Calculated properties

| Crystal | System | Theory | Remark | Result |
|---|---|---|---|---|
| aqueous cleavage of the Si-O bond of Si(CH3)(OCH3)(CH2OC(O)(C(CH3)(=CH2)))-OCH3 by OH⁻ | 1 M etchant, 3 more waters treated explicitly, associative channel | ωB97M-V/C-PCM//B3LYP-D4 | this method missed its lab check; the change with temperature is unreliable | log10 of the Eyring rate per bond in s⁻¹ (80 °C, 1 mol/L of etchant) 2.9 |
| the aqueous cleavage of the Si-Cl bond of SiH3-Cl by F⁻ | 3 further explicit waters, etchant at 1 mol/L, associative path | LC-ωPBE-D3(BJ)/SMD//B3LYP-D4 | this method missed its lab check; the change with temperature is unreliable; rough, as its top isn't a saddle | log10 of the Eyring rate per bond in s⁻¹ (80 °C, 1 mol/L of etchant) 7.1 |
| aqueous cleavage of the Si-O bond of Si(OSi(OH)3)(OH)2-OSi(OH)3 (a cluster model of SiO2) by F⁻ | 1 M etchant, 3 more waters treated explicitly, associative channel | LC-ωPBE-D3(BJ)/SMD//B3LYP-D4 | this method missed its lab check; the change with temperature is unreliable | log10 of the Eyring rate per bond in s⁻¹ (80 °C, 1 mol/L of etchant) 2.6 |
| Si-H bond oxidation by aqueous HO2⁻ (SiGe cluster model Si(GeH3)2(SiH3)-H) | 3 extra explicit H2O, [etchant] = 1 M, multistep oxidation pathway | ωB97M-V/C-PCM//B3LYP-D4 | this method missed its lab check; the change with temperature is unreliable; probably too high, as this functional overestimates saddles with a long O-O bond | log10 of the Eyring rate per bond in s⁻¹ (80 °C, 1 mol/L of etchant) -1.7 |
| aqueous reaction Si(OH)2NH(SiH2NH)2 (ring cluster model of silicon nitride) + HF2⁻ with Si–N cleavage at Si(OH)2-NH | 1 M etchant, 3 more waters treated explicitly, associative channel | PBE0-D3(BJ)/SMD//B3LYP-D4 | this method missed its lab check; the change with temperature is unreliable; ωB97M-V's Si-N barriers are far below those from measured etch rates | log10 of the Eyring rate per bond in s⁻¹ (80 °C, 1 mol/L of etchant) 1.6 |
| aqueous cleavage of the Si-O bond of Si(OSi(OH)3)(OH)2-OSi(OH)3 (a cluster model of SiO2) by OH⁻ | 1 M etchant, 3 more waters treated explicitly, associative channel | r²SCAN-D4/SMD//B3LYP-D4 | this method missed its lab check; the change with temperature is unreliable | log10 of the Eyring rate per bond in s⁻¹ (80 °C, 1 mol/L of etchant) 4.2 |
| Si-Ge bond breaking by F⁻(aq) in SiGe modeled as a Si(GeH3)(OH)2-GeH3 cluster | 1 M etchant, 3 more waters treated explicitly, associative channel | ωB97M-V/C-PCM//B3LYP-D4 | this method missed its lab check; the change with temperature is unreliable; ωB97M-V's barriers for Ge and SiGe are far above those from measured etch rates | log10 of the Eyring rate per bond in s⁻¹ (80 °C, 1 mol/L of etchant) 5.8 |
| splitting of the silicon–hydrogen bond of Si(OSiH3)3–H (a cluster mimicking the native oxide film on silicon) by OH⁻ in water | 1 M etchant, 3 more waters treated explicitly, associative channel | LC-ωPBE-D3(BJ)/SMD//B3LYP-D4 | this method missed its lab check; the change with temperature is unreliable | log10 of the Eyring rate per bond in s⁻¹ (80 °C, 1 mol/L of etchant) 3.6 |
| oxidation by aqueous HO2⁻ of the Ge–Ge bond in germanium modeled as a GeH(GeH3)2–GeH3 cluster | extra explicit H2O: 3, etchant: 1 mol/L, mechanism: one-step oxidation | PBE0-D3(BJ)/SMD//B3LYP-D4 | this method missed its lab check; the change with temperature is unreliable; ωB97M-V's barriers for Ge and SiGe are far above those from measured etch rates | log10 of the Eyring rate per bond in s⁻¹ (80 °C, 1 mol/L of etchant) -4.8 |
| reaction of HBr with GaCl2(H2O)–SbH2 (model compound for GaSb) that cleaves the Ga–Sb linkage in aqueous solution | explicit solvation by 3 extra waters, 1 molar etchant in preassociated form, bond from metal to entering group formed first | PBE0-D3(BJ)/SMD//B3LYP-D4 | this method missed its lab check; the change with temperature is unreliable; the metal has fewer neighbors than in many solids, so may react far more easily than its film; the metal may hold too few waters; ωB97M-V's barriers on metals are below measured ones | log10 of the Eyring rate per bond in s⁻¹ (80 °C, 1 mol/L of preassociated etchant) 2.2 |
| silicon nitride wet-etch step in which water, aided by NH3, cleaves the Si-N bond of the model cluster Si(NH2)2F-NHSiH3 in aqueous solution | 1 M etchant, 3 more waters treated explicitly, associative channel | ωB97M-V/C-PCM//B3LYP-D4 | this method missed its lab check; the change with temperature is unreliable; probably overstates the barrier, as another protonated group would leave first; another path, with a much lower barrier, may be taken instead; ωB97M-V's Si-N barriers are far below those from measured etch rates | log10 of the Eyring rate per bond in s⁻¹ (80 °C, 1 mol/L of etchant) 2.7 |
| OH⁻-mediated Si–N bond scission in the SiCN model cluster Si(CH3)2(NH2)-NHSiH3 in water | 1 M etchant, 3 more waters treated explicitly, associative channel | LC-ωPBE-D3(BJ)/SMD//B3LYP-D4 | this method missed its lab check; the change with temperature is unreliable; ωB97M-V's Si-N barriers are far below those from measured etch rates | log10 of the Eyring rate per bond in s⁻¹ (80 °C, 1 mol/L of etchant) -2.3 |